## Y2Ir3Ga (R-3m)
r2SCAN+SOC results
density of states within about 0.4 eV of the Fermi level: 0.638 states/eV per atom

## Ba-Au-Ga compound BaAu<sub>3</sub>Ga (#107)
LDA results
density of states within about 0.4 eV of the Fermi level: 0.428 states/eV per atom

## PdCuIn2Bi (P3m1)
mBEEF results
density of states within about 0.4 eV of the Fermi level: 0.382 states/eV per atom

## Nb-Ir compound NbIr<sub>3</sub> (#194)
r2SCAN results
density of states within about 0.4 eV of the Fermi level: 0.381 states/eV per atom

## Ba-Ca-Au-Ga compound BaCaAu<sub>6</sub>Ga<sub>2</sub> (#99), 1/1 superlattice
PBEsol results
density of states within about 0.4 eV of the Fermi level: 0.415 states/eV per atom

## Co8FeAg (P2/c), 2 + 2 superlattice
PBEsol results
density of states within about 0.4 eV of the Fermi level: 1.038 states/eV per atom
spin polarisation near the Fermi level: -64.59 %
largest spin moment on one atom: 2.577 μB

## Ti-Ga-Ru-Ir compound TiGaRuIr (#166), 4/4 superlattice
HSE06 results
density of states within about 0.4 eV of the Fermi level: 0.189 states/eV per atom

## LaYAg2 (Fm-3m)
r2SCAN results
density of states within about 0.4 eV of the Fermi level: 0.821 states/eV per atom

## Nb<sub>2</sub>Co<sub>2</sub>SiGe (#11), 2/2 superlattice
optB86b-vdW results
density of states within about 0.4 eV of the Fermi level: 0.590 states/eV per atom

## yttrium scandium zinc nitride Y<sub>3</sub>Sc<sub>3</sub>Zn<sub>2</sub>N<sub>2</sub> (#166), 1/1 superlattice
HSE06 results
density of states within about 0.4 eV of the Fermi level: 0.556 states/eV per atom

## CeAuSbBi (#25)
r2SCAN results
density of states within about 0.4 eV of the Fermi level: 0.878 states/eV per atom
spin polarisation near the Fermi level: 63.06 %
largest spin moment on one atom: 0.842 μB

## La<sub>2</sub>Lu<sub>2</sub>Si<sub>2</sub>O (#139)
HSE12s results
density of states within about 0.4 eV of the Fermi level: 0.626 states/eV per atom

## Cu<sub>3</sub>AsSe<sub>2</sub>S<sub>2</sub> (#111), 2/2 superlattice
mTASK results
density of states within about 0.4 eV of the Fermi level: 0.338 states/eV per atom

## CoMoAs2 (P63/mmc)
PBEsol results
density of states within about 0.4 eV of the Fermi level: 0.458 states/eV per atom

## MnSnNi6 (P4/mmm), 1 + 1 superlattice
MS-PBEl results
density of states within about 0.4 eV of the Fermi level: 0.611 states/eV per atom
spin polarisation near the Fermi level: -20.38 %
largest spin moment on one atom: 3.487 μB

## CoNiPdInSb (#26), 2/2 superlattice
GAM results
density of states within about 0.4 eV of the Fermi level: 0.735 states/eV per atom
spin polarisation near the Fermi level: -21.85 %

## palladium telluride PdTe<sub>2</sub> (#164)
LDA results
density of states within about 0.4 eV of the Fermi level: 0.480 states/eV per atom

## Y-Pt-Ga compound YPt<sub>2</sub>Ga<sub>2</sub> (#129)
AM05 results
density of states within about 0.4 eV of the Fermi level: 0.507 states/eV per atom

## tetragonal SnO
LDA results
density of states within about 0.4 eV of the Fermi level: 0.055 states/eV per atom

## barium strontium copper silicide BaSrCu<sub>6</sub>Si<sub>2</sub> (#11), 2/2 superlattice
r2SCAN results
density of states within about 0.4 eV of the Fermi level: 0.420 states/eV per atom

## Ni-Bi compound Ni<sub>3</sub>Bi (#221)
PBEsol results
density of states within about 0.4 eV of the Fermi level: 0.839 states/eV per atom

## Ni4CuAgPb2 (P21/m), 2 + 2 superlattice
PBEsol results
density of states within about 0.4 eV of the Fermi level: 0.612 states/eV per atom

## FeRuAl2 (P4/mmm)
HSE06 results
density of states within about 0.4 eV of the Fermi level: 0.274 states/eV per atom
spin polarisation near the Fermi level: -11.56 %
largest spin moment on one atom: 2.704 μB

## Ti-Mg-Zn-Ga compound Ti<sub>2</sub>MgZnGa<sub>2</sub> (#187), 1/1 superlattice
LDA results
density of states within about 0.4 eV of the Fermi level: 0.543 states/eV per atom

## Zr-W-Au compound Zr<sub>2</sub>WAu (#123)
PBEsol results
density of states within about 0.4 eV of the Fermi level: 0.793 states/eV per atom

## Ta-Ti compound TaTi (#47), 1/1 superlattice
r2SCAN results
density of states within about 0.4 eV of the Fermi level: 1.196 states/eV per atom

## Pt2CuAl3 (Cmmm)
r2SCAN results
density of states within about 0.4 eV of the Fermi level: 0.218 states/eV per atom

## Ca-Pd-Al compound CaPd<sub>2</sub>Al (#59)
r2SCAN results
density of states within about 0.4 eV of the Fermi level: 0.352 states/eV per atom

## Ca<sub>2</sub>Mn<sub>2</sub>SbAsH<sub>2</sub> (#11), 2/2 superlattice
PBEsol results
remark: not the ground state
density of states within about 0.4 eV of the Fermi level: 0.418 states/eV per atom
spin polarisation near the Fermi level: -22.95 %
largest spin moment on one atom: 1.979 μB

## mercury bismuth arsenide HgBiAs (#160)
OFR2 results
density of states within about 0.4 eV of the Fermi level: 0.306 states/eV per atom

## Fe-Co-Ni-Pt compound FeCoNiPt (#6), 2/2 superlattice
SCAN results
density of states within about 0.4 eV of the Fermi level: 0.583 states/eV per atom
spin polarisation near the Fermi level: -46.01 %
largest spin moment on one atom: 3.222 μB

## ErPdAsP (#129)
PBEsol+U results
remark: doubtful: the run may have ended in a false, metastable or unconverged electronic or spin state
density of states within about 0.4 eV of the Fermi level: 1.096 states/eV per atom
spin polarisation near the Fermi level: -45.26 %
largest spin moment on one atom: 2.264 μB